Simulation summary

RPBE on r2SCAN+rVV10 geometries gives Re adatom on a free-standing h-BN monolayer with a 21.8° 5-7 grain boundary with N-N bonds (remark: not checked against measurements; the saddle is unconfirmed; assumes that the spin changes freely) a through-plane migration barrier across the sheet from the deepest site of 3.18 eV. HSE06+rVV10 on r2SCAN+rVV10 geometries gives one Re atom on free-standing pristine monolayer 1T-PtS2 (remark: not checked against measurements; assumes that the spin changes freely; at its deepest site the atom has taken the place of one Pt, which it pushed off) a through-plane migration barrier across the sheet from the deepest site of 1.50 eV. RPBE on r2SCAN+rVV10 geometries gives isolated Re atom on free-standing monolayer 1H-MoS2 with one Nb-for-Mo substitution (remark: not checked against measurements; assumes that the spin changes freely; a lower state that displaces an atom of the sheet isn't counted) a through-plane migration barrier across the sheet from the deepest site of 3.10 eV. RPBE on r2SCAN+rVV10 geometries predicts that Sr adatom on free-standing 1H-MoTe2 monolayer with a Mo monovacancy (remark: not checked against measurements; leaving the opening costs more) has a through-plane migration barrier across the sheet from the deepest site of 2.16 eV.